Relaxed structures from a DFT study of an extra N atom in amorphous W64B20N16

They can include metastable forms, forms that only their symmetry keeps from distorting, and reference structures, such as a clean host or a free molecule. Many lattices were held, and may come from another functional. Learned potentials proposed many of the starting structures, and made any amorphous part.

A cell of the glass with one added N atom (22 B, 19 N and 70 W atoms), relaxed in r2SCAN:
111
Lattice="11.2352 -0.11 0.1272 -0.1084 11.122 -0.0003 0.1273 0.0018 10.972" pbc="T T T"
W 0.505 0.346 0.055
N 8.275 5.012 0.125
N 0.477 9.39 0.23
W 8.193 2.893 0.279
W 0.317 7.349 0.697
W 10.194 4.74 1.032
W 3.168 0.723 1.127
B 10.076 1.717 1.102
N 2.583 4.181 1.072
W 4.163 5.579 1.083
W 9.76 9.56 1.243
W 6.123 7.569 1.343
W 1.005 2.741 1.379
W 8.067 0.419 1.65
B 7.569 9.268 1.641
W 5.349 10.282 1.64
W 5.92 2.258 1.657
W 7.153 4.995 1.806
W 3.045 7.865 2.014
N 5.414 4.185 2.232
W 1.137 9.873 2.229
W 1.58 5.418 2.449
N 4.811 6.809 2.731
W 8.792 7.432 2.657
N 6.369 0.585 2.792
B 10.761 6.132 2.775
W 3.667 3.399 2.851
B 0.793 7.549 2.9
B 3.261 10.399 2.951
W 10.676 0.428 3.083
W 8.567 2.679 3.055
B 6.874 8.791 3.12
B 8.454 9.797 3.167
N 1.677 3.361 3.352
W 1.986 1.292 3.798
W 4.724 8.827 3.849
W 4.724 0.918 3.87
W 8.919 5.142 3.877
W 10.931 3.348 3.97
W 6.506 6.694 4.029
W 10.416 8.894 4.097
W 6.076 3.993 4.189
W 3.903 5.911 4.291
W 7.708 0.468 4.465
W 1.936 8.553 4.526
N 1.963 5.656 4.55
B 9.804 1.504 4.684
N 7.364 2.503 4.734
B 3.311 10.488 4.815
W 0.114 6.28 4.869
B 4.235 2.926 4.956
W 7.524 9.07 5.239
W 2.137 3.814 5.345
N 7.463 5.23 5.28
W 1.145 10.739 5.611
B 3.665 8.833 5.775
W 8.569 6.799 6.019
N 9.427 8.796 5.963
W 9.727 10.823 6.05
W 5.218 10.379 6.126
W 5.98 2.01 6.208
W 0.145 2.123 6.213
W 8.72 2.498 6.245
W 2.473 6.737 6.421
W 3.342 1.446 6.465
W 5.274 7.523 6.502
W 4.278 4.549 6.664
N 10.316 6.372 6.804
W 11.151 8.251 6.874
N 6.64 9.156 7.229
W 6.892 4.887 7.252
N 2.196 11.059 7.402
N 8.811 3.998 7.466
W 7.536 0.114 7.642
W 2.815 9.139 7.741
W 0.266 5.231 7.758
B 5.161 0.613 7.911
B 9.664 1.177 7.908
N 0.194 3.263 7.884
B 2.471 5.287 8.2
B 9.463 10.579 8.229
W 0.487 0.245 8.279
W 2.202 3.1 8.286
W 7.177 7.322 8.369
N 0.787 9.173 8.354
N 5.184 4.892 8.507
W 5.041 2.813 8.573
W 7.756 2.644 8.739
W 5.178 9.552 8.764
W 4.161 6.677 8.949
W 1.456 7.259 9.001
W 3.286 0.55 9.204
W 9.061 4.981 9.16
N 8.715 8.237 9.175
W 10.365 9.113 9.685
W 10.951 2.784 9.922
B 10.891 5.938 10.028
W 9.285 0.602 10.115
W 6.348 5.237 10.105
W 6.214 0.704 10.206
B 5.935 7.692 10.151
B 1.844 2.045 10.282
W 1.712 4.913 10.4
B 6.162 2.946 10.498
W 7.521 9.511 10.464
W 2.678 9.218 10.706
B 4.402 10.533 10.693
W 3.875 2.932 10.856
B 2.775 6.922 10.857
W 8.732 7.055 10.896
B 4.385 7.672 11.015

A cell of the glass with one added N atom (22 B, 19 N and 70 W atoms), relaxed in r2SCAN:
111
Lattice="11.5035 0.0284 0.0141 0.0335 10.9705 -0.273 0.0143 -0.2763 10.9662" pbc="T T T"
W 7.211 0.21 0.173
B 0.727 6.94 0.278
W 0.063 9.248 0.458
W 9.935 0.788 0.649
W 4.366 7.916 0.571
W 4.476 4.787 0.827
W 9.909 6.842 0.76
B 2.107 7.653 0.984
W 7.222 2.946 1.08
W 6.945 8.371 1.126
W 7.232 5.63 1.206
W 0.708 2.55 1.267
W 9.74 3.832 1.325
N 5.912 1.411 1.388
B 2.97 3.25 1.418
W 2.477 9.84 1.483
W 5.134 10.552 1.605
N 1.709 0.811 1.654
W 1.601 5.381 1.731
N 7.286 10.278 1.826
W 9.309 9.614 2.062
B 9.083 5.649 2.328
N 0.059 3.996 2.453
B 5.913 4.173 2.536
N 9.593 0.616 2.64
W 0.268 7.961 2.74
B 5.096 8.566 2.741
W 0.133 0.176 2.786
N 3.303 5.734 2.882
W 5.445 6.371 2.983
W 2.909 1.446 3.14
W 2.991 7.714 3.138
W 8.694 7.456 3.434
W 5.982 2.097 3.457
W 3.84 3.913 3.531
N 4.633 0.599 3.61
W 7.908 4.411 3.632
W 10.792 5.506 3.61
B 1.697 9.649 3.574
W 6.907 9.668 3.734
W 8.796 1.989 3.892
W 0.055 2.719 4.086
W 3.972 9.934 4.343
N 7.233 0.668 4.432
W 1.891 5.693 4.603
B 10.643 7.543 4.73
N 11.149 0.821 4.759
N 5.038 5.664 4.846
W 10.574 9.776 4.754
N 7.297 7.917 4.87
N 5.025 2.801 5.225
W 1.634 0.41 5.331
W 1.476 8.353 5.377
B 0.197 4.435 5.496
W 6.944 5.962 5.503
W 2.074 3.098 5.588
W 9.397 4.192 5.743
N 8.872 2.102 5.921
W 4.118 7.189 5.901
W 6.892 2.866 6.009
W 8.154 0.037 6.15
W 8.891 8.112 6.163
B 4.902 10.691 6.226
W 4.251 4.45 6.301
W 6.15 8.896 6.323
W 11.106 6.316 6.488
N 8.917 6.02 6.635
B 0.456 9.978 6.628
W 10.748 1.031 6.815
W 4.181 1.687 6.903
B 10.029 9.912 6.943
W 3.017 9.79 7.093
W 2.203 6.848 7.535
B 5.99 6.863 7.546
B 0.894 8.587 7.555
N 7.175 10.303 7.555
W 0.375 3.699 7.66
B 2.631 3.259 7.793
W 6.924 4.672 7.827
W 9.058 2.657 7.941
W 1.559 1.249 7.987
B 4.351 6.018 8.039
N 0.704 5.637 8.214
B 9.699 8.784 8.201
W 9.013 6.58 8.57
W 5.396 -0.204 8.71
W 4.475 8.202 8.689
W 7.299 8.613 8.779
N 2.034 10.579 8.823
W 8.815 0.119 8.883
N 4.808 1.792 8.865
W 4.536 3.89 8.896
N 10.287 3.924 8.924
W 11.351 10.241 8.875
W 6.814 2.189 9.184
W 11.411 7.357 9.18
W 11.006 2.067 9.814
W 6.009 6.211 9.772
W 2.151 8.773 9.787
W 8.57 4.341 10.039
W 2.234 3.299 10.143
W 2.898 6.015 10.075
W 0.061 4.784 10.235
B 8.713 1.944 10.384
B 6.282 3.997 10.403
W 9.285 8.847 10.395
B 5.731 9.229 10.373
B 8.035 6.821 10.552
B 4.07 9.729 10.558
W 2.492 0.61 10.744
W 4.655 1.892 10.907

A cell of the glass with one added N atom (22 B, 19 N and 70 W atoms), relaxed in r2SCAN:
111
Lattice="11.5035 0.0284 0.0141 0.0335 10.9705 -0.273 0.0143 -0.2763 10.9662" pbc="T T T"
W 2.314 0.94 0.044
W 4.605 2.176 -0.026
W 7.232 0.241 0.159
B 0.768 7.013 0.194
W 0.119 9.328 0.469
W 10.015 0.797 0.624
W 4.408 7.942 0.577
W 9.931 6.899 0.731
W 4.392 4.79 0.855
B 2.145 7.665 0.972
W 7.218 2.993 1.084
W 6.982 8.414 1.105
W 7.215 5.681 1.193
W 0.658 2.556 1.264
B 2.892 3.069 1.333
W 9.727 3.919 1.289
N 5.937 1.442 1.367
W 2.545 9.834 1.532
W 5.129 10.614 1.591
W 1.608 5.408 1.651
N 7.339 10.324 1.808
W 9.379 9.668 2.04
B 9.097 5.714 2.311
N 0.067 4.03 2.445
N 9.672 0.674 2.602
B 5.913 4.201 2.563
B 5.121 8.597 2.711
W 0.26 0.228 2.774
N 3.407 5.682 2.765
W 0.328 8 2.755
W 2.892 1.367 3.016
W 5.461 6.359 3.006
W 3.013 7.703 3.13
W 6.017 2.092 3.413
W 3.772 3.79 3.439
W 8.727 7.522 3.416
N 4.624 0.618 3.611
W 7.915 4.455 3.603
W 10.819 5.543 3.597
B 1.739 9.665 3.638
W 6.93 9.682 3.704
W 8.865 2.026 3.857
W 0.158 2.768 4.101
W 4.013 9.903 4.304
N 7.254 0.736 4.442
W 1.919 5.727 4.501
N 11.203 0.881 4.739
B 10.678 7.583 4.706
W 10.646 9.809 4.7
N 5.114 5.886 4.92
N 7.254 7.957 4.869
N 5.04 2.76 5.151
W 1.654 0.445 5.369
W 2.21 3.109 5.55
B 0.304 4.495 5.502
W 7.079 5.984 5.477
W 1.571 8.332 5.478
W 9.473 4.219 5.711
N 8.934 2.138 5.902
W 6.941 2.892 5.895
W 8.193 0.099 6.119
W 4.074 7.268 6.071
W 8.906 8.204 6.073
W 4.527 4.459 6.225
W 6.093 9.049 6.247
N 4.863 10.722 6.225
N 9.001 6.098 6.549
W 11.114 6.369 6.494
B 0.49 10.007 6.629
W 10.77 1.072 6.78
W 4.224 1.695 6.942
B 10.064 9.975 6.906
W 3.159 10.029 7.096
W 2.354 5.54 7.296
N 7.176 10.375 7.515
W 0.323 3.696 7.63
B 6.074 7.007 7.564
B 2.495 7.885 7.636
B 0.892 8.572 7.551
B 2.632 3.284 7.784
W 6.81 4.683 7.838
W 9.018 2.701 7.903
W 1.589 1.307 8.009
B 4.583 6.018 8.004
B 9.699 8.839 8.15
N 0.547 5.644 8.242
W 8.95 6.65 8.507
W 5.435 -0.139 8.735
W 4.492 8.276 8.699
W 7.3 8.695 8.765
W 8.831 0.174 8.862
N 4.8 1.837 8.924
W 4.506 3.917 8.926
W 11.368 10.271 8.857
N 2.043 10.681 8.887
N 10.259 3.874 8.958
W 11.392 7.403 9.144
W 6.829 2.234 9.217
W 10.998 2.088 9.789
W 5.997 6.266 9.795
W 2.166 8.852 9.799
W 8.539 4.434 9.996
W 2.916 6.093 10.048
W 2.176 3.36 10.108
W 0.047 4.814 10.218
B 8.702 1.947 10.432
B 6.262 4.054 10.41
W 9.329 8.886 10.361
B 5.729 9.319 10.366
B 8.054 6.857 10.533
B 4.054 9.756 10.598

A cell of the glass with one added N atom (22 B, 19 N and 70 W atoms), relaxed in r2SCAN:
111
Lattice="11.411 -0.1026 -0.0282 -0.1037 10.9608 -0.0162 -0.029 -0.0163 11.1106" pbc="T T T"
W 1.249 1.15 0.163
B 6.62 10.637 0.207
W 10.504 2.85 0.499
W 5.181 9.087 0.521
N 2.575 5.026 0.632
W 8.03 8.739 0.553
W 3.271 3.103 0.816
B 10.418 0.65 0.927
B 1.294 9.706 0.965
W 9.352 5.725 1.193
W 10.997 7.857 1.353
B 1.008 2.997 1.532
N 7.47 4.927 1.452
B -0.073 10.498 1.543
W 6.286 6.588 1.647
W 2.79 8.131 1.569
W 0.674 5.388 1.719
W 5.615 4.036 1.753
W 3.135 -0.006 1.935
N 6.715 2.312 1.91
W 5.749 0.464 2.122
W 8.66 1.808 2.092
B 2.028 1.92 2.384
B 10.145 3.831 2.428
B 8.867 7.696 2.356
W 9.318 10.069 2.451
W 3.198 5.521 2.591
B 4.457 9.376 2.676
W 11.321 1.211 3.052
W 6.703 9.017 3.109
W 0.783 9.617 3.3
W 3.902 2.6 3.436
W 8.107 4.781 3.44
B 7.649 0.165 3.516
N 5.907 7.119 3.543
B 2.969 9.534 3.704
W 1.131 3.582 3.795
W 6.499 2.319 3.998
W 10.748 5.431 3.967
W 1.605 7.3 3.99
B 9.274 0.654 4.166
N 3.188 4.354 4.214
W 5.313 5.179 4.23
W 10.076 8.051 4.267
W 2.214 0.834 4.498
W 9.518 2.885 4.471
W 4.302 7.881 4.454
W 4.768 10.867 4.495
N 9.071 6.206 4.809
W 7.305 7.018 4.983
W 8.221 9.74 5.204
N 0.135 6.933 5.364
W 10.893 10.421 5.532
N 6.018 1.074 5.647
B 11.201 3.952 5.564
N 2.634 7.609 5.723
W 2.641 3.508 5.997
W 7.045 4.005 5.966
W 7.977 1.256 6.061
W 2.623 9.697 6.078
W 0.462 1.993 6.241
N 9.638 8.519 6.24
B 4.767 4.491 6.371
N 2.019 5.283 6.609
W 5.563 9.168 6.597
B 3.748 7.63 6.719
B 2.603 1.229 6.756
W 4.894 2.278 6.788
W 10.063 6.305 6.763
N 0.765 9.393 6.791
W 5.61 6.477 6.912
W 9.553 3.508 7.019
N 7.331 10.264 7.135
W 1.351 7.041 7.2
W 7.993 8.204 7.518
N 8.927 1.794 7.8
B 5.68 4.335 7.841
W 0.578 4.444 7.791
W 7.791 5.507 8.013
W 10.659 8.646 8.053
W 3.796 10.906 8.075
W 0.945 0.045 8.247
W 3.37 5.153 8.189
W 9.101 10.773 8.18
W 7.282 2.774 8.581
B 5.464 1.393 8.845
W 2.384 2.406 8.763
W 10.792 1.948 8.991
N 1.54 5.931 8.979
W 4.168 7.912 8.95
B 5.442 5.682 9.08
W 6.325 10.029 9.132
N 0.738 9.369 9.355
B 8.572 9.124 9.545
N 2.405 0.543 9.559
W 9.747 4.471 9.575
W 4.724 3.492 9.755
W 9.484 7.046 9.839
W 6.671 7.395 9.843
N 4.308 9.734 9.783
W 1.096 7.638 10.159
W 1.124 4.298 10.346
B 8.515 2.794 10.545
W 7.126 4.741 10.543
W 10.656 9.809 10.587
W 8.629 0.431 10.667
W 4.147 0.635 10.653
N 2.987 7.475 10.732
B 11.066 5.914 10.892
W 6.42 1.951 11.011
W 4.318 5.945 11.061

A cell of the glass after its guest was taken out (22 B, 18 N and 70 W atoms), relaxed in r2SCAN:
110
Lattice="11.411 -0.1026 -0.0282 -0.1037 10.9608 -0.0162 -0.029 -0.0163 11.1106" pbc="T T T"
W 1.251 1.152 0.168
B 6.618 10.611 0.19
W 10.483 2.846 0.511
W 5.204 9.067 0.533
N 2.54 5.037 0.65
W 8.06 8.657 0.635
W 3.261 3.125 0.793
B 10.411 0.657 0.936
B 1.262 9.677 0.984
W 9.318 5.669 1.128
N 7.414 4.928 1.372
W 10.94 7.796 1.436
B 0.999 3.006 1.519
W 2.803 8.14 1.559
B -0.063 10.531 1.557
W 5.577 4.001 1.719
W 0.64 5.415 1.738
W 6.216 6.567 1.674
W 3.145 0.001 1.924
N 6.71 2.302 1.904
W 5.808 0.419 2.132
W 8.659 1.809 2.109
B 2.018 1.952 2.391
B 10.124 3.876 2.434
W 9.306 10.087 2.443
W 3.183 5.564 2.593
B 8.862 7.468 2.576
B 4.482 9.374 2.687
W 11.315 1.242 3.065
W 6.73 8.98 3.202
W 8.021 4.682 3.337
W 0.803 9.636 3.296
W 3.883 2.631 3.421
B 7.663 0.176 3.571
N 6 7.098 3.633
B 2.974 9.512 3.688
W 1.039 3.653 3.792
W 6.465 2.292 4.01
W 10.525 5.573 3.954
W 1.61 7.301 4.008
B 9.307 0.655 4.191
N 3.135 4.37 4.192
W 5.322 5.198 4.217
W 10.167 8.121 4.335
W 4.299 7.857 4.426
W 2.221 0.857 4.471
W 9.516 2.898 4.489
W 4.725 10.876 4.479
W 7.663 6.771 4.831
W 8.277 9.736 5.221
N 0.136 6.975 5.366
W 10.942 10.52 5.549
B 11.106 4.102 5.559
N 6.003 1.046 5.654
N 2.652 7.629 5.735
W 7.075 4.013 5.915
W 2.66 3.539 5.984
W 7.962 1.244 6.067
W 2.643 9.713 6.073
W 0.463 2.066 6.222
B 4.789 4.483 6.338
N 9.669 8.455 6.293
N 2.02 5.308 6.591
W 5.575 9.153 6.598
B 2.609 1.255 6.747
W 10.118 6.292 6.718
B 3.765 7.621 6.727
W 4.892 2.275 6.78
W 5.634 6.478 6.845
N 0.782 9.42 6.799
W 9.548 3.5 7.03
N 7.335 10.237 7.148
W 1.368 7.068 7.206
W 8.002 8.167 7.496
N 8.939 1.774 7.803
B 5.709 4.345 7.803
W 0.59 4.458 7.785
W 7.811 5.521 7.948
W 3.896 -0.041 8.088
W 10.677 8.668 8.072
W 3.39 5.187 8.152
W 9.088 10.751 8.209
W 0.944 0.058 8.254
W 7.285 2.78 8.559
B 5.458 1.401 8.844
W 2.378 2.431 8.768
W 4.188 7.907 8.946
W 10.792 1.946 8.999
B 5.447 5.721 9.033
N 1.546 5.934 8.973
W 6.315 10 9.129
N 0.738 9.393 9.388
N 2.418 0.558 9.55
W 9.74 4.464 9.573
B 8.535 9.088 9.585
W 4.723 3.506 9.723
W 9.497 7.032 9.812
N 4.303 9.722 9.786
W 6.696 7.387 9.869
W 1.073 7.644 10.169
W 1.1 4.299 10.352
B 8.511 2.79 10.521
W 7.085 4.741 10.498
W 10.631 9.797 10.62
W 8.615 0.429 10.684
W 4.164 0.607 10.669
N 2.962 7.474 10.726
B 11.063 5.916 10.895
W 6.411 1.945 11.001
W 4.287 5.942 11.036

A cell of the glass with one added N atom (22 B, 19 N and 70 W atoms), relaxed in r2SCAN:
111
Lattice="11.411 -0.1026 -0.0282 -0.1037 10.9608 -0.0162 -0.029 -0.0163 11.1106" pbc="T T T"
W 1.271 1.207 0.135
B 6.516 10.746 0.057
W 5.141 9.105 0.429
W 10.488 2.913 0.506
N 2.511 5.042 0.631
W 7.941 8.811 0.66
B 10.415 0.711 0.846
W 3.32 3.13 0.765
B 1.36 9.858 0.927
W 11.162 7.982 1.202
W 9.348 5.942 1.291
B 1.015 3.049 1.521
N 7.385 5.316 1.502
W 2.781 8.161 1.526
B -0.068 10.585 1.483
W 5.873 6.784 1.639
W 5.639 4.061 1.726
W 0.641 5.469 1.744
W 3.22 0.043 1.893
N 6.725 2.278 1.916
W 5.983 0.276 2.104
W 8.676 1.853 2.117
N 9.324 7.835 2.147
B 2.045 1.964 2.33
B 10.052 3.896 2.437
W 9.312 10.139 2.425
W 3.251 5.564 2.548
B 4.499 9.335 2.613
W 11.321 1.31 3.008
W 0.822 9.698 3.222
W 3.918 2.658 3.362
W 7.967 4.629 3.368
W 6.628 9.05 3.445
B 2.988 9.478 3.604
B 7.72 0.244 3.683
N 6.236 7.018 3.663
W 1.064 3.666 3.781
W 1.563 7.317 3.918
W 6.464 2.295 3.962
W 10.591 5.526 3.98
W 10.13 8.146 4.097
B 9.365 0.685 4.194
N 3.18 4.377 4.154
W 5.317 5.187 4.249
W 4.309 7.746 4.271
W 2.23 0.91 4.391
W 4.69 10.852 4.438
W 9.568 2.899 4.517
W 7.713 6.792 5.144
W 8.446 9.78 5.237
N 0.076 7.005 5.289
W 11.012 10.615 5.43
B 8.94 4.925 5.47
N 5.969 1.033 5.611
B 11.162 4.1 5.601
N 2.662 7.592 5.614
W 7.919 1.239 6.05
W 2.67 3.536 5.952
W 7.01 3.952 5.961
N 9.261 7.962 5.983
W 2.642 9.672 5.979
W 0.454 2.096 6.242
B 4.76 4.49 6.349
W 5.614 9.119 6.485
N 2.019 5.295 6.575
B 3.78 7.678 6.597
B 2.575 1.254 6.696
N 0.729 9.407 6.686
W 4.875 2.25 6.76
W 10.173 6.226 6.835
W 5.624 6.497 6.838
W 9.555 3.446 7.098
W 1.39 7.073 7.132
N 7.329 10.247 7.128
W 8.02 8.203 7.582
N 8.865 1.737 7.827
B 5.682 4.357 7.801
W 0.583 4.466 7.779
W 10.697 8.674 7.946
W 3.901 -0.023 8.017
W 7.789 5.523 7.998
W 3.394 5.165 8.114
W 9.13 10.726 8.149
W 0.95 0.088 8.178
W 7.273 2.83 8.606
W 2.38 2.442 8.723
B 5.49 1.41 8.819
N 1.55 5.93 8.93
W 4.177 7.913 8.875
W 10.769 1.931 9.032
B 5.446 5.709 9.031
W 6.307 10.034 9.058
N 0.723 9.393 9.258
N 2.428 0.569 9.488
W 9.723 4.531 9.606
B 8.488 9.169 9.626
W 4.725 3.514 9.689
N 4.295 9.749 9.698
W 6.636 7.424 9.824
W 9.46 7.115 9.867
W 1.117 7.644 10.029
W 1.081 4.305 10.362
B 8.487 2.861 10.544
W 10.665 9.854 10.505
W 4.167 0.661 10.6
W 7.13 4.92 10.605
N 2.978 7.532 10.641
W 8.581 0.484 10.665
B 11.054 5.968 10.909
W 6.369 2.075 11.028
W 4.202 5.908 10.96

A cell of the glass with one added N atom (22 B, 19 N and 70 W atoms), relaxed in r2SCAN:
111
Lattice="11.411 -0.1026 -0.0282 -0.1037 10.9608 -0.0162 -0.029 -0.0163 11.1106" pbc="T T T"
B 6.525 10.707 0.084
W 1.297 1.182 0.175
W 10.518 2.89 0.526
W 5.184 9.016 0.505
W 7.911 8.849 0.618
N 2.55 5.014 0.656
W 3.311 3.109 0.779
B 10.445 0.694 0.903
B 1.323 9.743 0.974
W 9.336 5.786 1.229
W 11.006 7.886 1.3
N 7.456 4.992 1.415
B -0.059 10.531 1.532
B 1.027 3.026 1.571
W 2.804 8.11 1.569
W 5.626 3.998 1.728
W 6.233 6.602 1.713
W 0.642 5.42 1.777
W 3.204 -0.004 1.915
N 6.729 2.22 1.892
W 6.002 0.24 2.135
W 8.7 1.84 2.133
B 2.073 1.939 2.369
B 10.087 3.891 2.446
B 8.906 7.744 2.384
W 9.327 10.125 2.435
W 3.236 5.545 2.576
B 4.51 9.306 2.663
W 11.376 1.253 3.039
W 0.814 9.621 3.276
W 3.951 2.616 3.372
W 7.988 4.616 3.375
W 6.737 8.985 3.377
B 7.756 0.223 3.697
N 6.106 7.038 3.716
B 2.995 9.457 3.651
W 1.174 3.635 3.811
W 6.514 2.273 3.947
W 1.572 7.288 4.008
W 10.641 5.426 4.089
B 9.406 0.68 4.212
N 3.236 4.347 4.194
W 5.315 5.168 4.246
W 10.173 8.101 4.2
W 2.293 0.851 4.442
W 4.302 7.791 4.392
W 9.596 2.902 4.526
W 4.73 10.828 4.45
W 7.649 6.811 5.109
W 8.46 9.789 5.274
N 0.089 6.896 5.396
N 11.292 3.813 5.454
B 8.865 5.003 5.53
W 11.035 10.578 5.492
N 5.995 1.014 5.619
N 2.644 7.593 5.705
W 7.946 1.249 6.047
W 2.78 3.479 5.992
W 7.012 3.935 5.951
N 9.158 7.949 5.965
W 2.596 9.672 6.033
W 0.555 2.058 6.203
B 4.807 4.475 6.375
N 2.046 5.25 6.577
W 5.584 9.154 6.552
B 2.633 1.207 6.736
B 3.764 7.607 6.691
W 4.939 2.214 6.815
N 0.714 9.366 6.771
W 5.641 6.495 6.884
W 9.651 3.506 7.023
W 10.104 6.334 6.971
N 7.33 10.248 7.141
W 1.361 7.02 7.201
W 8.008 8.202 7.613
W 0.608 4.438 7.726
N 8.972 1.788 7.771
B 5.715 4.332 7.832
W 7.817 5.482 7.976
W 10.696 8.687 8.048
W 3.821 10.879 8.045
W 3.417 5.154 8.134
W 9.13 10.759 8.153
W 0.958 0.08 8.255
W 7.317 2.74 8.563
B 5.497 1.376 8.845
W 2.411 2.421 8.765
W 4.196 7.879 8.939
W 10.803 1.942 9.037
N 1.552 5.889 8.954
B 5.456 5.674 9.063
W 6.333 10.01 9.111
N 0.731 9.376 9.35
N 2.458 0.547 9.547
W 9.781 4.49 9.574
B 8.557 9.149 9.604
W 4.75 3.491 9.735
W 6.681 7.363 9.83
N 4.316 9.698 9.768
W 9.458 7.061 9.893
W 1.105 7.617 10.145
W 1.122 4.308 10.359
B 8.538 2.807 10.518
W 7.153 4.787 10.537
W 10.647 9.809 10.588
W 8.622 0.451 10.68
W 4.196 0.579 10.659
N 2.987 7.457 10.712
B 11.072 5.913 10.916
W 6.414 1.99 11.001
W 4.305 5.917 11.054
